Simulation summary

cubic cesium potassium uranium bromide (CsKUBr<sub>6</sub>) (space group F-43m, cubic)
functional: PBEsol+U+SOC
remark: doubtful: it includes the strain energy of another functional's geometry
alloy formation enthalpy from the Fm-3m parent compounds Cs<sub>2</sub>UBr<sub>6</sub> and K<sub>2</sub>UBr<sub>6</sub>: 1.298 meV per atom